## HfY2O5 in Cmcm, no. 63
DFT-r2SCAN results
r2SCAN-calculated ε_inf: 3.57